First-principles data

With HSE06, we obtain for Al4Sb2SnTe (I-42m) an energy of formation of -0.23 eV/atom.

With r2SCAN+D3(BJ), we obtain for Bi2Li2O2SSe (P4mm) a mean electron mass of 0.28 m_e.

Calculations on GaIn2Te3 (P-3m1) (+1% biaxial strain in the (0001) plane) with r2SCAN yield a strain normal to the (0001) plane of -1.119 %.

Calculations on BaO (P63/m) with LAK (remark: doubtful: it includes the strain energy of another functional's geometry) yield an energy relative to the P63/mmc structure of 122.4 meV/atom.

Calculations on SnC (Imm2) (on the lattice of GeC) with HSE03 yield a density of states within about 0.2 eV of the Fermi level of 0.081 states/eV per atom.

Calculations on CdZn3Se2STe (Cm) with Stillinger-Weber (force field) yield a bulk modulus of 73 GPa.

With r2SCAN, we obtain for Al5As4Sb (I-4) (+0.8% uniaxial strain along [001]) an energy relative to the unstrained cell of 0.369 meV/atom and a uniaxial stress, positive in tension of 0.622 GPa.

Calculations on HgIO6Y (P312) with PBEsol yield an elastic constant C13 of 86.64 GPa, an elastic constant C33 of 150.4 GPa, an elastic constant C44 of 53.45 GPa, a Poisson's ratio (Hill average) of 0.345, a longitudinal speed of sound in a polycrystal of 5.221 km/s and a transverse speed of sound in a polycrystal of 2.537 km/s.

With vdW-DF-cx, we obtain for Al4Cu4MoV3 (I4mm) (remark: doubtful: it includes the strain energy of another functional's geometry) an energy of formation of -0.17 eV/atom.

Calculations on Cu3IrMg2 (R-3m) with r2SCAN yield a volume of 14.5 Å³/atom.

With PET-MAD-S 1.6 (machine-learned potential), we obtain for InN3Sc2 (P-3m1) (-3.6% biaxial strain in the (0001) plane) a volume of 11.1 Å³/atom.

With optB88-vdW, we obtain for Cd3MgS2SeTe (Pm) a mean electron mass of 0.11 m_e.

Calculations on CaLa2Te3 (P-3m1) with HSE03 yield a density of states within about 0.2 eV of the Fermi level of 0.359 states/eV per atom.

Calculations on AlAsGa2P2 (Imm2) with PET-OMAD-S (machine-learned potential) yield a bulk modulus of 74 GPa.

With r2SCAN, we obtain for MgZn2Te3 (Imm2) a computed band gap of 2.12 eV.

Calculations on Sc3Mn2Zn (P4/mmm) with MACE-MPA-0 (machine-learned potential) yield an elastic constant C44 of 50.26 GPa, a Poisson's ratio (Hill average) of 0.270, a longitudinal speed of sound in a polycrystal of 4.607 km/s, a transverse speed of sound in a polycrystal of 2.585 km/s and an elastic Debye temperature of 325.8 K.

With DD-PBE0, we obtain for AgCs2O2Rb3Te (Pmm2) a computed band gap of 3.39 eV.

With PBEsol, we obtain for Cd2InKSe4 (I-42m) (+3% biaxial strain in the (001) plane) (remark: doubtful: it relaxed to a cell whose proportions differ from the given one's by over 8%; without LO-TO splitting) a top optical phonon of 216 cm-1.

Calculations on C2Fe3Ni3Zn2 (Fmmm) with PBEsol yield a net moment of 0.31 μB/atom.

With SevenNet-0 (machine-learned potential), we obtain for As2CdSn2 (R-3m) (+1.5% shear strain between [11-20] and [1-100]) an energy relative to the unstrained cell of 0.215 meV/atom and a shear stress of 0.200 GPa.

With TASK, we obtain for PbSe2Sr (P4/mmm) a computed smallest direct gap of 1.797 eV.

Calculations on M-type LuTaO4 (C2/c) with r2SCAN yield a shortest distance from Ta to its first shell of neighbours of 1.862 Å and a longest distance from Ta to its first shell of neighbours of 1.941 Å.

Calculations on Al3N5Sc2 (Imm2) with PBEsol (remark: doubtful) yield a hole mass (harmonic mean over directions) of 4.145 m_e.

With PBEsol, we obtain for CuMo6Pt (Pm-3) a lowest optical phonon at the zone centre (negative if imaginary) of 115.2 cm⁻¹, an electron-phonon coupling constant λ of 0.502 and an electrons' mean free path at 300 K of 3.824 nm.